{"compound": "a 2-atom Pt cluster on monolayer 1T-PtSe2", "system": "unreacted with the surface", "method": "DFT-PBEsol", "remark": "the same calculation in r2SCAN+rVV10 missed its lab check; rests on an intact structure that is metastable against reacting with the surface", "energy of the heaped or upright form less the flat-lying form [eV]": 1.34}
{"compound": "HZO", "space_group": "Pc", "system": "strontium-for-hafnium substitution adjacent to a lanthanum-for-zirconium substitution (Sr_{Hf}–La_{Zr}), polar orthorhombic phase, Hf and Zr in alternate (001) planes, charge -1, atom: O with 1 O at 1.49 Å, 1 Hf at 2.10 Å, 1 Sr at 2.40 Å, 1 La at 2.53 Å and 1 Zr at 2.56 Å, 2.4 Å from the defect", "method": "PBEsol ΔSCF on r2SCAN geometries", "remark": "such values missed their lab check; less sure, as charge may have moved towards the hole", "core-level O 1s binding-energy shift (relative to the same site in the perfect crystal) [eV]": 2.42, "core-level O 1s binding-energy shift (relative to the mean over O's sites in the perfect crystal) [eV]": 2.19}
{"compound": "metal-ferroelectric-metal stack of (001)-oriented P4mm PbTiO3 and Au(001) electrodes at zero bias", "system": "16 cation planes thick, ending in TiO2 below and PbO above, fcc Au strained to fit the film, abrupt single-domain model, polarized toward the top interface, at the interface that the polarization points toward", "method": "r2SCAN+rVV10", "remark": "not checked against measurements; the electrode is strained by up to 5.7%", "areal density of contacts from the film's Pb to the electrode's Au [per nm²]": 6.6, "shortest length of contacts from the film's Pb to the electrode's Au [Å]": 2.79, "mean length of contacts from the film's Pb to the electrode's Au [Å]": 2.79}
{"compound": "Zr(CH3O)(MeCp)2(CH3) adsorbed on Si-terminated ZrSi2(021) (axes c < a < b)", "method": "rev-vdW-DF2", "C-O bond length within the adsorbate [Å]": 1.41}
{"compound": "adsorbate-free β-Si3N4(0001)", "system": "C atom (bonded to O and Co, and to N of the surface; one of 2 alike) of intact adsorbed dicobalt hexacarbonyl tert-butylacetylene, adsorbed at an areal density of 0.67/nm²", "method": "r2SCAN on r2SCAN+rVV10 geometries", "remark": "the surface is metastable, as it has a lower form; partly dissociated, with a bond stretched by over 18%; at best metastable, as a reacted form is lower; a bond of the surface opens; less sure, as electrons probably drifted into a level that the hole pulls down", "Bader charge of C (with the core hole, counting its charge) [e]": 0.17, "adsorbate's gain of Bader electrons with the core hole (which overstates the charge transfer)": 1.19}
{"compound": "Ni-terminated δ-Ni2Si(100) slab with S in a subsurface interstitial position", "system": "cell axes with b < a < c, 1.9 S/nm², most stable site within the top 2.15 Å", "method": "rev-vdW-DF2", "remark": "a host atom moved far off its site", "largest displacement of a host atom [Å]": 1.38, "strain energy of the host lattice [eV]": 1.48}
{"compound": "NH2-functionalized (101) face of α-cristobalite SiO2 (4.9 groups/nm²)", "system": "band of the Si-N stretch of NH2 bonded to Si (mixed with the motion of the slab's own bonds; 7 modes per cell) at the reacting site before the step N-H* + HfCl4 → N-HfCl3* + HCl, computational cell 1.6 nm² in area", "method": "DFT-PBEsol", "remark": "not checked against measurements; one of several forms of this termination; rough, from few k-points", "infrared intensity (per cell, summed over both in-plane directions) [km/mol]": 170}
{"compound": "indium antimonide-I", "system": "palladium-for-indium substitution (Pd_{In})", "method": "r2SCAN+rVV10", "remark": "this charge state isn't settled", "distance from the Pd atom to its nearest neighbour, Sb (charge -2) [Å]": 2.58, "displacement of the Pd atom from the lattice site (charge -2) [Å]": 0.05}
{"compound": "one Cl atom on free-standing monolayer h-BN with a six-atom hole (one ring) whose 6 rim atoms each carry one H", "method": "HSE06-D3(BJ) on r2SCAN+rVV10 geometries", "remark": "r2SCAN+rVV10 missed the one such barrier measured; partly strain, at r2SCAN+rVV10's lattice constant", "barrier to pass through the sheet from where it lands [eV]": 0.72, "energy relative to the free atom (at the transition state for passing through) [eV]": 0.21, "energy relative to ½ Cl2 (at the transition state for passing through) [eV]": 1.52, "energy relative to an adatom on the pristine sheet (at the transition state for passing through) [eV]": 0.71}
{"compound": "the reaction Ru(Me-amd)2(CO)2* → Ru(Me-amd)2(CO)* + CO* on Ru(10-15) precovered with 1.8 Me-amd per nm²", "system": "1.69 nm² cell, Me-amd: N,N'-dimethylacetamidinate", "method": "harmonic transition-state theory on r2SCAN+rVV10//rev-vdW-DF2", "remark": "the same calculation in rev-vdW-DF2 missed its lab check on clean surfaces' barriers; may be too fast, as any rise to the separated fragments isn't counted", "log10 of the forward rate constant in s⁻¹ (200 °C)": 6.5, "log10 of the forward rate constant in s⁻¹ (300 °C)": 7.5, "log10 of the forward rate constant in s⁻¹ (400 °C)": 8.3}
{"compound": "free-standing monolayer h-BN with a four-atom hole (one N and its three neighbours) whose 6 rim atoms each carry one H, plus one adsorbed Re atom", "system": "adsorbed state, relaxed", "method": "r2SCAN+rVV10", "Bader charge of Re [e]": 0.05, "Hirshfeld moment of Re [μB]": 4.90, "net spin moment [μB]": 5, "shortest Re-H distance [Å]": 3.06, "shortest Re-B distance [Å]": 3.14}
{"compound": "substitutional Au on the Ta site in amorphous Ir45Ta55", "system": "averaged over sites", "method": "PBEsol on r2SCAN geometries", "remark": "not checked against measurements; a learned potential made the glass; only 1 site gave a value; sites were chosen for an easy hop of the host's atom", "binding energy to a neighbouring Ta vacancy (positive if they attract) [eV]": -0.05, "barrier to hop into a neighbouring Ta vacancy [eV]": 0.07}
{"compound": "rhenium", "space_group": "P6_3/mmc", "system": "isolated 2.23 nm thick (0001) slab, number of atomic layers N = 10", "method": "RPBE on rescaled r2SCAN geometries", "remark": "this method missed its lab check on elements' work functions", "work function [eV]": 4.75}
{"compound": "the aqueous cleavage of the Si-Si bond of SiH(OSiH3)2-SiH3 (a cluster model of silicon's native oxide) by water (helped by NH3)", "system": "3 further explicit waters, etchant at 1 mol/L, associative path", "method": "LC-ωPBE-D3(BJ)/SMD//B3LYP-D4", "remark": "this method missed its lab check; in ωB97M-V/SMD it lies below a neighboring minimum, so is no barrier from that side", "Gibbs energy of the third transition state relative to the separated reactants (H transfer, 25 °C) [kJ/mol]": 27.1}
{"compound": "(110) SrTiO3/SrZrO3 perovskite SL", "system": "(m, n) = (3, 1) cation planes, stress σ = 0, SG P21, apc ≤ bpc", "method": "r2SCAN+rVV10", "remark": "this method missed its lab check; the cell is polar, so this may be a frozen ferroelectric's response; omits the quantum motion that keeps real SrTiO3 non-polar", "soft-mode frequency along a [cm-1]": 129, "soft-mode frequency along b [cm-1]": 129, "soft-mode frequency along c [cm-1]": 140, "soft-mode share of the ionic permittivity along a": 0.34, "soft-mode share of the ionic permittivity along b": 0.17, "soft-mode share of the ionic permittivity along c": 0.21}
{"compound": "the reaction Ni(PF3)4* → Ni(PF3)3* + PF3* on Ni/Si-terminated NiSi(111) precovered with 3.9 CH3 per nm²", "system": "1.54 nm² cell", "method": "harmonic transition-state theory on RPBE//rev-vdW-DF2", "remark": "the barrier may be too high, as the path starts above the reactants' lowest state; may be too fast, as any rise to the separated fragments isn't counted", "log10 of the reaction probability per collision from the gas (300 °C, if the layer doesn't block it)": -30.4}